- Th7Rh3 (P6_3mc, #186): r²SCAN-L formation energy from the elements -0.6 eV per atom [measured: formation enthalpy -757.3 kJ/mol (hexagonal, 298 K)]
- WAl4 (Cm, #8): r²SCAN+rVV10 formation energy from the elements -0.1 eV per atom
- hexagonal Mn5Si3 (P63/mcm): HSEsol formation energy from the elements -0.2 eV per atom [measured: formation enthalpy -48 kcal/mol (D88, 298 K)]
- alpha-Bi2O3: HSE06, corrected for spin-orbit coupling formation energy from the elements -0.9 eV per atom [measured: formation enthalpy -1.196 eV/atom (298 K)]
- PrPt (Pnma, #62): vdW-DF2 formation energy from the elements -1.3 eV per atom [measured: PrPt (Cmcm): formation enthalpy -206.9 kJ/mol, or -1.072 eV/atom (298 K, high temperature calorimetry)]
- Bi4Ge3O12 (I-43d, #220): BEEF-vdW formation energy from the elements -1.5 eV per atom
- CdI2-type TiCl2 (P-3m1, #164), r2SCAN+U+rVV10 relaxed structure: RPA (remark: it relaxed far from the starting structure; from hcp Ti and Cl₂ molecules) formation energy from the elements -1.7 eV per atom [measured: formation enthalpy -513.8 kJ/mol (298 K)]
- VMoO5 (P4/n, #85): DFT-PBE formation energy from the elements -2.2 eV per atom
- hexagonal CrSi2: MACE-MPA-0 (a learned potential that was trained on PBE), at its own relaxed structure and not DFT's formation energy from the elements -0.3 eV per atom [measured: formation enthalpy -23.1 kcal/mol (298 K)]
- InF3 (R-3c): optB88-vdW formation energy from the elements -2.6 eV per atom [measured: formation enthalpy -1189.9 kJ/mol (298 K)]
- orthorhombic perovskite NaOsO3: r²SCAN+D3 formation energy from the elements -1.5 eV per atom
- hexagonal Laves phase ScFe2 (P6_3/mmc, #194): optB88-vdW formation energy from the elements -0.3 eV per atom
- Zr2SnC MAX phase (P6_3/mmc, #194): BEEF-vdW formation energy from the elements -0.8 eV per atom
- body-centered orthorhombic BeH2: revPBE formation energy from the elements 0.0 eV per atom [measured: BeH2 (phase not stated): formation enthalpy -19.05 kJ/mol (298 K)]
- Fe2As (P4/nmm, #129): r²SCANh formation energy from the elements 0.0 eV per atom
- NdGaO3 (Pnma, #62): optB88-vdW formation energy from the elements -2.9 eV per atom
- strontianite (SrCO3) (Pnma): hybrid DFT (HSE06) formation energy from the elements -2.4 eV per atom [measured: formation enthalpy -290.4 kcal/mol, or -2.519 eV/atom]
- LaNiC2 (Amm2): BEEF-vdW formation energy from the elements -0.3 eV per atom
- spinel ZnGa2O4 (Fd-3m, #227): vdW-DF3-opt2 formation energy from the elements -1.9 eV per atom
- wurtzite MgTe: AM05 formation energy from the elements -0.8 eV per atom [measured: formation enthalpy -208 kJ/mol (wurtzite (B4), 298 K)]
- NaCl-type LiBr: PET-MAD (a learned potential that was trained on r²SCAN), at its own relaxed structure and not DFT's formation energy from the elements -1.7 eV per atom [measured: formation enthalpy -83.9 kcal/mol, or -1.82 eV/atom (NaCl type, 298 K)]
- hexagonal Pd2Ge (P-62m): MS2 formation energy from the elements -0.6 eV per atom
- TiAu2 (I4/mmm, #139): r²SCAN+rVV10, corrected for spin-orbit coupling formation energy from the elements -0.5 eV per atom
- AlB2-type MnB2: HSEsol formation energy from the elements -0.3 eV per atom [measured: formation enthalpy -94.14 kJ/mol (298 K)]